Computed values

* ZrSiO4 [I41/amd], wavelength: 589: HSE06 n(589 nm, HSE06) 1.89, double refraction at 589 nm calculated from HSE06 hybrid-functional bands 0.058
* MgAl2GeN4 [Pmn21], wavelength: 589: HSE06 n(589 nm, HSE06) 2.06, double refraction at 589 nm calculated from HSE06 hybrid-functional bands 0.032